Task: estimate the r2SCAN+rVV10 result for Fe2PtPd (Pmmm).
Answer: density of states within about 0.2 eV of the Fermi level 0.592 states/eV per atom, mean Fermi velocity 4.941 10⁵ m/s, spin polarisation near the Fermi level -53.06 % and largest spin moment on one atom 3.192 μB

Task: estimate the DFT (PBEsol) result for fcc Mg.
Answer: bulk modulus 37 GPa
As measured, Mg (hexagonal, P63/mmc) has a bulk modulus of 34.6 GPa (single crystal, from elastic constants).

Task: estimate the AM05 result for fluorite-type Al2Cu (Fm-3m) (started as Fm-3m).
Answer: density of states within about 0.2 eV of the Fermi level 0.278 states/eV per atom and mean Fermi velocity 11.47 10⁵ m/s

Task: estimate the DFT (PBEsol) result for InScN₂ (P4/mmm) (uniaxial [100] strain of -1.5%, laterally clamped).
Answer: energy relative to the unstrained cell 3.489 meV/atom and uniaxial stress, positive in tension -6.021 GPa

Task: estimate the DFT-LDA result for zinc-blende SnC (F-43m).
Answer: bulk modulus 143 GPa

Q: What does r2SCAN meta-GGA give for In2GaAl2P5 (R3m)?
A: The hole mass (harmonic mean over directions) is 0.292 m_e.

Task: estimate the PET-OMAD-S (machine-learned potential) result for TaWGe2 (R-3m).
Answer: shear modulus (Hill average) 33.61 GPa, Young's modulus (Hill average) 94.68 GPa, elastic constant C11 220.8 GPa, elastic constant C12 131.8 GPa, elastic constant C13 167.6 GPa and elastic constant C33 179.5 GPa

Q: What does DFT-LDA give for Cd₂SeTe (P3m1)?
A: The bulk modulus is 53 GPa.

Task: estimate the r2SCAN meta-GGA result for Al₃ScO₆ (Cm) ((100) biaxial strain, ε = +1.2%) (remark: doubtful).
Answer: electron effective mass 1.47 electron masses

Task: estimate the PET-MAD-S 1.6+D3(BJ) (machine-learned potential) result for ZrHfI₈ (P2).
Answer: shear modulus (Hill average) 8.07 GPa, Young's modulus (Hill average) 19.74 GPa and Poisson's ratio (Hill average) 0.224

Task: estimate the revPBE result for Pt₂Mn₃Re₃ (P-6m2) (remark: doubtful).
Answer: density of states within about 0.2 eV of the Fermi level 0.413 states/eV per atom

Q: What does DFT (PBE) give for In₃PBi₂ (P3m1)?
A: The volume is 35.8 Å³ per atom.

Task: estimate the DFT (PBEsol) result for PtHfSi (Pnma) (+1.5% biaxial (001) strain at constant perpendicular cell length) (remark: without LO-TO splitting).
Answer: highest zone-center phonon 377 cm⁻¹

Q: What does MACE-MPA-0 (machine-learned potential) give for GaBiN₂ (R-3m)?
A: The volume is 13.4 Å³ per atom.

Q: What does DFT (PBE) give for Ni₉Fe₂Mn (Cmmm) (+3% biaxial (100) strain at constant perpendicular cell length)?
A: The density of states within about 0.4 eV of the Fermi level is 0.809 states/eV per atom, the spin polarisation near the Fermi level is -40.50 % and the largest spin moment on one atom is 3.303 μB.

Task: estimate the DFT (PBEsol) result for SnCu₂O₄ (Pbam).
Answer: density of states within about 0.4 eV of the Fermi level 0.512 states/eV per atom, spin polarisation near the Fermi level -47.60 % and largest spin moment on one atom 0.562 μB

Task: estimate the PW91 result for half-Heusler BiCuMg.
Answer: volume 22.2 Å³ per atom

Q: What does DFT (PBE) give for Zn₅Se₂Te₃ (I-4m2) (uniaxial strain ε = -3% along [001])?
A: The volume is 26.8 Å³ per atom.

Q: What does PET-MAD-S 1.6 (machine-learned potential) give for alpha-Si₃N₄ (P31c) ((0001) biaxial strain, ε = +1%)?
A: The energy relative to the unstrained cell is 3.064 meV/atom and the mean in-plane stress, positive in tension is 4.659 GPa.

Q: What does PBE+D3(BJ) give for CdCl₂ (R-3m) (uniaxial [11-20] strain of +2%, laterally clamped)?
A: The lowest optical phonon at the zone centre (negative if imaginary) is 122.8 cm⁻¹, the mean electronic relative permittivity is 3.434 and the long-wavelength refractive index (mean over directions) is 1.853.
As measured, unstrained CdCl2 (R-3m) has a refractive index of 1.714 (at 589 nm, least principal value).

Q: What does DFT (PBE) give for PdPt₃Ti₄Si₈ (Pm)?
A: The calculated band gap is 0.00 eV.

Task: estimate the DFT (PBE) result for Co₄Li₃O₄F₃ (I4/mmm) ((001) biaxial strain, ε = +2%).
Answer: volume 9.4 Å³ per atom

Q: What does DFT (PBEsol) give for MgSnO3 (R3c)?
A: The volume is 11.2 Å³ per atom.

Q: What does DFT-LDA give for an ultrathin sheet of Sb₂SeTe₂ (remark: doubtful)?
A: The electron affinity is 4.85 eV.

Q: What does DFT-LDA give for TiSrO₃ (Imma)?
A: The calculated band gap is 1.88 eV.
Experiment gives TiSrO3 (perovskite) a band gap of 3.2 eV (approximate value).

Q: What does PET-OMAD-S (machine-learned potential) give for Pd₂CaGe₂ (I4/mmm)?
A: The volume is 18.4 Å³ per atom.

Task: estimate the MACE-MPA-0 (machine-learned potential) result for AlGaNP (Pmm2) ((010) biaxial strain, ε = +0.5%).
Answer: volume 15.4 Å³ per atom

Task: estimate the DFT (PBE) result for MoW₂N₃ (P-6m2).
Answer: elastic constant C33 642.8 GPa and elastic constant C44 81.38 GPa

Q: What does DFT (PBEsol) give for TaSiC₂ (P-4m2)?
A: The formation energy is 0.23 eV per atom.

Q: What does SCAN give for Mn₂LuCsO₆ (P-6m2) (P = 6 GPa)?
A: The magnetic moment is 0.60 μB per atom.

Q: What does DFT-LDA give for PbZrO3 (Amm2) (remark: doubtful: it includes the strain energy of another functional's geometry)?
A: The formation energy is -2.79 eV per atom.

Task: estimate the DFT (PBEsol) result for Tl₅CuSe₈ (P-42m).
Answer: density 7.200 g/cm³, mean distance to the nearest neighbour 2.571 Å, lattice constant a 5.863 Å, lattice constant c 11.52 Å and mean distance from the Tl site to its 4 nearest neighbours 2.690 Å